PtZr₃ (Pm-3n)
functional: DFT-LDA
formation energy: -0.62 eV per atom

GaNb₂ (P-62m)
functional: DFT-LDA
remark: doubtful: it includes the strain energy of another functional's geometry
formation energy: -0.21 eV per atom

Na₂PRb (Fm-3m)
functional: HSE
formation energy: -0.25 eV per atom

Pd₂Sn₃ (P-3m1)
functional: SG4
formation energy: -0.42 eV per atom

CsNa₂RbS₂ (P4mm)
functional: GGA-PBEsol
formation energy: -1.10 eV per atom

Ni₂ReTi₃ (P4/mmm)
functional: MS-B86bl
formation energy: -0.42 eV per atom

NiNbVO6 (P1)
functional: HSE
formation energy: -2.29 eV per atom

F₂InO₆Se₂Tl (Pm)
functional: N12
remark: doubtful: it includes the strain energy of another functional's geometry
formation energy: -1.22 eV per atom

Pb₅SnTe₆ (C2/m)
functional: PET-MAD-S 1.6 (machine-learned potential)
formation energy: -0.48 eV per atom

AlMo₆Rh (Pm-3)
functional: HSE
formation energy: -0.10 eV per atom

PtS₂Se₂Ti (P-3m1)
functional: r²SCAN+rVV10
formation energy: -0.91 eV per atom

LiLuS₂ (R-3m)
functional: GGA-PBEsol
formation energy: -1.87 eV per atom